First-principles data

## (110) CrCs2I6In surface (#225), film thickness 16.6 Å
HISS results
remark: not the ground state; doubtful: the k-mesh, or the interpolation on it, may be too coarse
computed band gap: 1.1 eV

## (100) Co4Sb2Sc surface (#136), film thickness 3.6 Å
r2SCAN results
mean distance to the nearest neighbour: 2.389 Å
distance between the film's outermost nuclei: 3.079 Å
shortest distance between two atoms: 2.207 Å

## La2Rh4Sb3Zr (#115), neutral point defect Zr_Rh (site 3 of 3), 30-atom supercell, referenced to the pure elements
PET-OMat-S (machine-learned potential) results
defect formation energy: 3.1 eV

## Ta2Ni3Al (P63/mmc), (10-10) surface, 8.4 Å film
LDA results
density of states within about 0.2 eV of the Fermi level: 1.378 states/eV per atom